First-principles data

crystal & space group & case & method & theoretical minimum direct energy gap [eV] \\
\hline
VOCl$_2$Br & C2/m & keeping the TaOCl$_2$Br lattice & HSE06+D3(BJ) & 2.068 \\